We ran r2SCAN+rVV10 on Co2NiCu3As3 [Amm2] and found that its net moment is 0.00 μB per atom.

When the Ba8Mn8O21(112) surface [C2] is calculated with r²SCAN (remark: may be polar), the surface energy is 1.09 J/m².

We ran r2SCAN+U on Li2CrVO4 [P4_122] and found that its density is 4.26 g/cm³ and its energy above competing phases is 5 meV/atom.

When CuGa3O6 [Cm] is calculated with r²SCAN, the volume is 10.4 Å³ per atom.